Computed values

- InGaZnO4 (amorphous), reaction In-O + NH3 → In-NH2 + H-O of one molecule with one In-O bond, at one 2.13 Å bond picked as typical, with the attacked In bonded to 5 O, and the leaving O to 1 Ga, 2 Zn and 1 In at angles of 110°, 114° and 116° to the bond, before the molecule comes: r²SCAN+rVV10 (remark: a learned potential made the glass) net Bader charge of the indium atom under attack 1.93 e, QTAIM charge of the leaving O atom -1.28 e